Computed values

1. MoB4 (Immm): DFT-PBEsol volume 8.4 Å³ per atom
2. SnGeSiS6 (Cc), -3% equibiaxial strain in (001): DFT-r2SCAN volume 23.7 Å³ per atom